Simulation summary

Compound & System & Theory & Remark & Result \\
\hline
Al at the Ir(111)/3C-SiC(111) coincidence interface with Si-terminated SiC & preferred site, area per solute 0.77 nm², surface cell ratio 4:3, relative rotation 30°, residual SiC strain 1.9% / 1.9% & r2SCAN & an idealized interface, with no sites tried inside the SiC & nearest Ir neighbor distance of the Al solute 2.59 Å; nearest C neighbor distance of the Al solute 2.87 Å; nearest Si neighbor distance of the Al solute 3.01 Å; Bader charge of solute Al 2.25 e; volume of the Voronoi polyhedron around the Al solute 14.8 Å^3 \\
Al at the Σ5 (001) twist grain boundary in fcc Ir & most stable site, one solute atom per 0.74 nm² & r2SCAN & - & nearest Ir neighbor distance of the Al solute 2.47 Å; Bader charge of solute Al 2.25 e; volume of the Voronoi polyhedron around the Al solute 14.9 Å^3 \\